First-principles data

Compound & System & Method & Remark & Minimum Ru–H bond length [Å] & Longest Ru–H bond length [Å] & Lower end of the Ru–Ru bond-length range [Å] & Longest Ru–Ru bond length [Å] & Ru–Si bond length to the adsorbate [Å] \\
\hline
Ru(0001), with a full layer of H in fcc hollows & surface Ru atom (bonded to 3 H and 9 Ru, and to Si of the adsorbate; 0.3 Å above the adsorbate-free surface's top heavy atom; one of 2 alike) beside reacted SiH2(NEt2)2 (turned into C8H23N2Si (with H from the slab, on Ru)), coverage 0.63 per nm² & r²SCAN+rVV10 & other products may be lower & 1.68 & 1.88 & 2.70 & 2.86 & 2.34 \\